Calculated properties

Crystal	Space group	Case	Method	Remark	²⁹Si principal hyperfine coupling constant (smallest in magnitude) [MHz]	Middle principal silicon-29 HFC value by magnitude [MHz]	Largest-magnitude principal value of the ²⁹Si hyperfine tensor [MHz]
Si	-	substitutional sulfur impurity paired with a nickel interstitial (S$_{Si}$–Ni$_{i}$), charge +1, spin 1/2, about C1 symmetry, nucleus: Si with 1 S at 2.32 Å and 3 Si at 2.34 to 2.37 Å, 4.21 Å from the atom with the most spin	HSE06 hybrid DFT	the isotropic part lacks core polarization	0.45	0.75	-15.4
4H-SiC	P63mc	B on C's site next to Sc on Si's site, 4H polytype, charge -1, spin 1/2, on the hexagonal site of C and the quasi-cubic site of Si, about Cs symmetry, nucleus: Si with 3 C at 1.88 to 1.89 Å and 1 B at 1.91 Å, 1.91 Å from the atom with the most spin	HSE06 hybrid DFT	the isotropic part lacks core polarization	25.3	30.8	34.0